First-principles data

## α-cristobalite SiO2(101) with 4.9 single silanols per nm², reaction O-H* + VCl4 → O-VCl3* + HCl (first ligand exchange), 1.63 nm² cell
r2SCAN+rVV10 results
r(V-O), bond formed, in the product geometry: 1.75 Å